Calculated properties

According to rev-vdW-DF2, As<sub>4</sub>TeO<sub>7</sub> (P-1) has an E<sub>f</sub> of -1.0 eV/atom. At the rev-vdW-DF2 level, CrB-type niobium monoboride (Cmcm) (under biaxial strain of +1% in the (010) plane) shows a DOS near E<sub>F</sub> (about ±0.2 eV) of 0.242 states/eV per atom and a mean carrier speed at the Fermi energy of 5.686 10⁵ m/s.